Q: What does TM give for Cu1 Ge1 O1 S1 (P4/nmm)?
A: The mean density of states in a window of roughly ±0.2 eV centred on EF is 0.344 states/eV per atom.

Q: What does DFT (r2SCAN) give for Au1 Hg3 Sr4 (Pmm2)?
A: The mean density of states in a window of roughly ±0.2 eV centred on EF is 0.791 states/eV per atom, the VRH shear modulus G is 10.34 GPa, the E_Hill is 28.03 GPa, the VRH Poisson's ratio is 0.355, the longitudinal sound velocity vl (polycrystalline) is 2.503 km/s and the vt (polycrystal) is 1.187 km/s.

Q: What does rMS-RPBEl give for As2 Cu2 Pb1 Sr1 (P-3m1) (on the lattice of SrCaCu2As2)?
A: The mean density of states in a window of roughly ±0.2 eV centred on EF is 0.168 states/eV per atom.

Q: What does optB86b-vdW give for Cu1 W2 (P6_3/mmc) (on the lattice of V2Cu)?
A: The mean density of states in a window of roughly ±0.2 eV centred on EF is 0.493 states/eV per atom.

Experiment gives Fe3Pt (Cu3Au type, Pm-3m) an ordered moment of 2.7 μB (for Fe, 4.2 K, atomically ordered).
Q: What does DFT (LDA) give for Fe3Pt (Pm-3n) (spins up-up-down)?
A: The mean density of states in a window of roughly ±0.2 eV centred on EF is 1.274 states/eV per atom, the spin polarisation in the vicinity of the Fermi level is 2.40 %, the highest spin moment of any atom is 2.521 Bohr magnetons and the energy relative to the FM-initialized state is 127.1 meV per Fe atom.

Task: estimate the GAM result for Cu5 Ta3 (P4/mmm).
Answer: mean density of states in a window of roughly ±0.2 eV centred on EF 0.844 states/eV per atom

Q: What does rev-vdW-DF2 give for Sb2Te3 (R-3m) (-1.5% biaxial strain in the (10-10) plane)?
A: The mean density of states in a window of roughly ±0.2 eV centred on EF is 0.330 states/eV per atom, the ΔE vs. the undeformed cell is 2.002 meV atom⁻¹ and the mean in-plane normal stress in the tension-positive convention is -0.622 GPa.

Task: estimate the hybrid DFT (HSE06) result for Co1 Mg1 Sc2 (P4/mmm).
Answer: mean density of states in a window of roughly ±0.2 eV centred on EF 0.239 states/eV per atom, spin polarisation in the vicinity of the Fermi level 84.63 % and highest spin moment of any atom 1.725 Bohr magnetons

Task: estimate the rMS-RPBEl result for Au2 In2 Mg2 Sr1 (R-3m).
Answer: mean density of states in a window of roughly ±0.2 eV centred on EF 0.407 states/eV per atom

Task: estimate the DFT (LDA) result for Sn2Si2CGe3 (Cmm2).
Answer: mean density of states in a window of roughly ±0.2 eV centred on EF 0.189 states/eV per atom

Task: estimate the DFT-PBEsol result for Au2 In2 Sn3 (I4/mmm) (+1.5% uniaxial strain along [010]).
Answer: mean density of states in a window of roughly ±0.2 eV centred on EF 0.420 states/eV per atom

Q: What does DFT (r2SCAN) give for Pu1 Ru1 (Pm-3m) (+0.8% uniaxial strain along [110]) (remark: doubtful)?
A: The mean density of states in a window of roughly ±0.2 eV centred on EF is 1.595 states/eV per atom, the mean Fermi speed is 2.210 10⁵ m/s, the spin polarisation in the vicinity of the Fermi level is 66.47 %, the highest spin moment of any atom is 4.639 Bohr magnetons, the ΔE vs. the undeformed cell is 0.213 meV atom⁻¹ and the uniaxial stress (tension positive) is 0.463 GPa.

Q: What does DFT-PBEsol give for BaSrScRuO6 (F-43m) (remark: not the ground state)?
A: The mean density of states in a window of roughly ±0.2 eV centred on EF is 0.302 states/eV per atom, the spin polarisation in the vicinity of the Fermi level is 32.45 %, the VRH shear modulus G is 91.21 GPa, the E_Hill is 230.1 GPa, the elastic modulus C11 is 304.6 GPa and the elastic modulus C12 is 88.38 GPa.

Task: estimate the hybrid DFT (HSE06) result for Nb2TaMo6 (C2/m).
Answer: mean density of states in a window of roughly ±0.2 eV centred on EF 0.375 states/eV per atom

Task: estimate the DFT-PBEsol result for SrAuAl2Ge (I4mm) (at 1.5 GPa).
Answer: mean density of states in a window of roughly ±0.2 eV centred on EF 0.247 states/eV per atom

Task: estimate the DFT (r2SCAN) result for Ca1 Fe1 O6 Sn1 Sr1 (F-43m).
Answer: mean density of states in a window of roughly ±0.2 eV centred on EF 0.133 states/eV per atom, spin polarisation in the vicinity of the Fermi level 100 % and highest spin moment of any atom 3.469 Bohr magnetons